* NiAgO2, (001) slab, thickness ≈ 7 Å, indices referred to the ordered cell, Na substituted for the outermost Ag: r2SCAN total magnetic moment per atom 0.25 μB per atom
* half-Heusler PbAuHo(110) surface, slab thickness = 4.8 Å: r2SCAN total magnetic moment per atom 1.28 μB per atom
* Bi3Mn2, (0001) slab, with a thickness of about 9 Å: PBEsol total magnetic moment per atom 1.29 μB per atom
* Pd3Pt2Fe4 (No. 12): r²SCAN+rVV10 total magnetic moment per atom 1.60 μB per atom
* Zr6FeCo5 (Cmmm), (010) surface, 13.3 Å film: HISS total magnetic moment per atom 0.37 μB per atom
* NbGdO4 (No. 141): r2SCAN total magnetic moment per atom 1.17 μB per atom
* Co2W (No. 227): PBEsol total magnetic moment per atom 0.14 μB per atom
* Al4Cu2Co(11-20) surface (No. 166), slab thickness = 5.5 Å: PBEsol total magnetic moment per atom 0.12 μB per atom